Computed values

Within ωB97M-V//r2SCAN+rVV10, HfCl4 adsorbed on hydroxylated monoclinic ZrO2 (-111) surface with a bridging OH density of 4.5 nm⁻² (lateral cell area: 1.33 nm²) (remark: not checked against measurements; includes a rearrangement of the surface) is found to have a non-dissociative adsorption energy (negative if bound) of -3.70 eV. an isolated pair of neutral F and Zn atoms (lowest electronic state found, the interaction energy over the bare nuclei's repulsion) was studied in scalar-relativistic r2SCAN (remark: not checked against measurements), where its φ(r = 1 Å) equals 0.00897, its φ(r = 1.1 Å) equals 0.00527, its φ(r = 1.2 Å) equals 0.00273, its φ(r = 1.3 Å) equals 0.00105, its φ(r = 1.4 Å) equals -4.69e-05 and its φ(r = 1.5 Å) equals -0.000734. Within harmonic transition-state theory on RPBE//rev-vdW-DF2, the reaction Ir(C2H4)* → Ir* + C2H4* on Si-terminated IrSi(011) (axes b < a < c) is found to have a log10 of the forward rate constant in s⁻¹ at 200 °C of -0.9, a log10 of the forward rate constant in s⁻¹ at 300 °C of 1.5, a log10 of the forward rate constant in s⁻¹ at 400 °C of 3.3 and a 300 °C reverse rate constant per site at unit coverages, log10(k/s⁻¹) of 9.2. An O atom (bonded to 1 In, 1 Ga and 2 Zn; 2.85 Å from the defect) at an O vacancy (charge 0; the missing O was bonded to 1 In and 2 Ga; nearest metals Ga at 1.5 Å, In at 1.7 Å, Ga at 2.9 Å, In at 3.0 Å and Zn at 3.2 Å) in amorphous In-Ga-Zn oxide (In:Ga:Zn = 4:2:3) was studied in LAK on r2SCAN geometries (remark: such values missed their lab check; a learned potential made the glass), where its C_Q(¹⁷O) equals 2.05 MHz. the second transition state in the aqueous cleavage of the Si-Si bond of SiH2(SiH3)-SiH3 (a cluster model of silicon) by HF with acetic acid (3 further explicit waters, etchant at 1 mol/L, its parts already together, associative path; at this point: Si-Si breaks and H transfer) was studied in B3LYP-D4/C-PCM, where its Si–Si_LG distance (LG: leaving group) equals 3.204 Å and its abs(ν_imag) equals 694 cm-1. Within r2SCAN + T-matrix and Boltzmann transport, S on Si's site in diamond cubic Si (Fd-3m) (charge +1, 1 unpaired electron, no free-carrier scattering, 1e20 defects/cm³) (remark: this method missed its lab check on dopants that give free carriers; leaves out scattering by the defect's spin or reorientation) is found to have a κL reduction at room temperature of 63 % and a 1/κ_defective − 1/κ_pristine at room temperature of 10 m K/kW. Within rev-vdW-DF2, the reaction Cu(dmap)2* → Cu(dmap)* + dmap* on Cu(111) (dmap: 1-dimethylamino-2-propoxide) (remark: this method missed its lab check; the saddle has no imaginary mode on a rigid slab) is found to have a reaction barrier measured from the adsorbed reactant of 0.26 eV and an apparent activation energy relative to the gas-phase reactant of -1.99 eV. the reaction WCp2* + H* → W(Cp)* + CpH* on W(110) was studied in rev-vdW-DF2 (remark: this method puts whole depositions too far uphill), where its reaction energy with each species adsorbed separately equals 0.73 eV. Within optB88-vdW//r2SCAN+rVV10, the reaction [C6H13S]* + MoCl5 → Cl* + [C6H13S]MoCl4 at a full inhibitor layer of hexanethiol (bound by HexSH + OH* → C6H13S* + H2O; 4.5 per nm²) on a-Al2O3 with a surface OH coverage of 7.2 per nm² (lateral cell area: 1.11 nm²) (remark: not checked against measurements; one patch of a glass that a learned potential made; the separated products may be too high; the slab has a lower form) is found to have an overall energy change of reaction from isolated reactants to isolated products of 0.12 eV. a shorted capacitor of tetragonal (P4mm) BaTiO3 (001) between TiC(001) electrodes (17 cation planes thick, ending in BaO, rock-salt TiC strained to fit the film, abrupt single-domain model) was studied in TASK on r2SCAN+rVV10 geometries (remark: the same calculation in r2SCAN+rVV10 missed its lab check; the electrode is strained by up to 8.2%; carriers spilled into the film in r2SCAN+rVV10, so barriers and fields reflect a pinned band edge, not the interface; includes any change in the interface's bonding), where its Φn(P away from electrode) − Φn(P toward electrode) equals -0.32 eV. A He interstitial in metallic rhodium (Fm-3m, No. 225) (energetically preferred site, He with 6 neighboring Rh) was studied in r²SCAN, where its net Bader charge of helium equals -0.10 e and its V_Bader(He) equals 3.1 Å3. Within r²SCAN, an In atom (neighbours O at 2.09, 2.12, 2.17, 2.22, 2.24 and 2.32 Å; nearest metal Ga at 3.21 Å; 3.74 Å from the defect) at an O vacancy holding one H (charge 0; as H on metal; the missing O was bonded to 1 In and 2 Ga; nearest metals In at 1.9 Å, Ga at 2.0 Å, Ga at 2.3 Å, Ga at 3.2 Å and Ga at 3.6 Å) in In-Ga-O in the amorphous phase (In:Ga at. ratio 1:5) (remark: not checked against measurements; a learned potential made the glass; this method's Ga and In couplings were 30 to 70% too small in two measured radicals; the isotropic part lacks core polarization; this form is never the stable one in HSE06) is found to have an isotropic hyperfine interaction with the indium-115 nucleus of -22.6 MHz, a ¹¹⁵In hyperfine interaction along the principal axis of weakest coupling of -22.2 MHz, a second-strongest principal hyperfine coupling to the indium-115 nucleus of -22.5 MHz and a ¹¹⁵In HFCC (largest-magnitude principal component) of -23.1 MHz.